AlGa2YN4 (space group #6), (001) biaxial strain, ε = -1.6% | PET-OMAD-S (machine-learned potential) | energy relative to the unstrained cell 5.619 meV/atom | mean in-plane stress, positive in tension -4.213 GPa
ordered Hf0.5Zr0.5C (space group #166), (0001) biaxial strain, ε = +2% | PET-MAD-S 1.6 (machine-learned potential) | energy relative to the unstrained cell 14.30 meV/atom | mean in-plane stress, positive in tension 8.761 GPa
SnWO5 (space group Pmn21), -2% biaxial strain in the (001) plane | SevenNet-0 (machine-learned potential) (remark: doubtful) | energy relative to the unstrained cell 11.41 meV/atom | mean in-plane stress, positive in tension -6.692 GPa
ordered Mg0.25Hg0.375Zn0.375S (space group #156), (0001) biaxial strain, ε = +2% | MACE-MPA-0 (machine-learned potential) | energy relative to the unstrained cell 5.444 meV/atom | mean in-plane stress, positive in tension 1.819 GPa
ordered InP0.5As0.5 (space group #160), (11-20) biaxial strain, ε = -1.2% | MACE-MPA-0 (machine-learned potential) | energy relative to the unstrained cell 2.726 meV/atom | mean in-plane stress, positive in tension -1.300 GPa
W2Mo (space group Fmmm), -0.75% uniaxial strain along [010] | EAM (force field) | energy relative to the unstrained cell 1.049 meV/atom | uniaxial stress, positive in tension -2.823 GPa
ordered HfSn0.25Ge0.25Si0.5O4 (space group #115), [001] axis strained uniaxially by -1.6% | PBEsol | energy relative to the unstrained cell 3.322 meV/atom | uniaxial stress, positive in tension -5.731 GPa
SnHfS2Se2 (space group #8), (001) biaxial strain, ε = +0.8% | optB88-vdW | energy relative to the unstrained cell 0.781 meV/atom | mean in-plane stress, positive in tension 0.587 GPa
ordered ScVGe0.5Si0.5 (space group #99), [100] axis strained uniaxially by -1% | PET-OMat-S (machine-learned potential) | energy relative to the unstrained cell -0.118 meV/atom | uniaxial stress, positive in tension 0.177 GPa
oldhamite (calcium sulfide), [001] axis strained uniaxially by -1% | revPBE | energy relative to the unstrained cell 0.824 meV/atom | uniaxial stress, positive in tension -1.103 GPa
AuCu3-type ScIn3 (space group Pm-3m), -1% biaxial strain in the (111) plane | r2SCAN | energy relative to the unstrained cell 1.826 meV/atom | mean in-plane stress, positive in tension -1.197 GPa
tetragonal strontium titanate, [001] axis strained uniaxially by -1% | rigid-ion Morse (force field) (remark: doubtful) | energy relative to the unstrained cell 0.679 meV/atom | uniaxial stress, positive in tension -1.811 GPa
GeScSbSe4 (space group #119), [001] axis strained uniaxially by -1.2% | PBEsol | energy relative to the unstrained cell 1.468 meV/atom | uniaxial stress, positive in tension -1.661 GPa
ordered Sn0.5Ge0.5Te (space group #160), (0001) biaxial strain, ε = -2% | PBEsol | energy relative to the unstrained cell 5.922 meV/atom | mean in-plane stress, positive in tension -1.499 GPa
NaCl-type sodium hydride, (001) biaxial strain, ε = -1.5% | PBEsol | energy relative to the unstrained cell 1.167 meV/atom | mean in-plane stress, positive in tension -0.886 GPa
stishovite (silica), [110] axis strained uniaxially by -1.2% | LDA | energy relative to the unstrained cell 2.205 meV/atom | uniaxial stress, positive in tension -7.777 GPa